{"compound": "B on Si's site near the interface of SiO2 on the polar faces of 4H-SiC", "system": "3.7 Å into the 4H-SiC from interface 1, the Si face, (0001), of 4H-SiC against SiO2", "method": "TASK", "remark": "one site in one model; shallow levels aren't counted", "stable charge with the Fermi level at the VBM of 4H-SiC [e]": 0.00, "stable charge with the Fermi level at the CBM of 4H-SiC [e]": -1}